compound	symmetry	theory	result
Y₂Pt₅Ga₄	Fmmm	r2SCAN	intraband plasma frequency 4.05 eV; root-mean-square Fermi velocity 5.39 ×10⁵ m/s; product of resistivity and mean free path 17.5 ×10⁻¹⁶ Ω m²; lowest Drude plasma frequency 2.51 eV; ħω_p (max) 5.98 eV; ρ × λ (best axis) 8.98 ×10⁻¹⁶ Ω m²
Na2TiSi4O11·2H2O	P21/c	r2SCAN	EFG tensor eigenvalue V_zz for Na 1.20 ×10²¹ V/m²; EFG asymmetry (Na) 0.48; magnitude of e²qQ/h at the Na site 3.02 MHz; Na NQR frequency ν_NQR (highest line) 1.57 MHz; EFG tensor eigenvalue V_zz for Ti 3.56 ×10²¹ V/m²; EFG asymmetry (Ti) 0.99